GGA-PBEsol run on AlBi2ScO6 (R3), neutral Al vacancy, 40-atom cell (remark: doubtful) finished: total magnetization of the cell = 0.916 μ_B
GGA-PBEsol run on Al3B5N8 (Cm), S substituting for N (site 4 of 6), 1 in 16 finished: total magnetization of the cell = 1 μ_B, largest local spin magnetic moment μ_spin = 0.111 μ_B
r²SCAN run on Mn2BaSb2 (I4/mmm), neutral Ba vacancy, 25-atom cell finished: total magnetization of the cell = 0.000 μ_B, largest local spin magnetic moment μ_spin = 4.130 μ_B
DFT-LDA run on SiGe (P3m1), neutral Si vacancy (site 1 of 6), 48-atom cell (remark: doubtful) finished: total magnetization of the cell = 0.457 μ_B, largest local spin magnetic moment μ_spin = 0.032 μ_B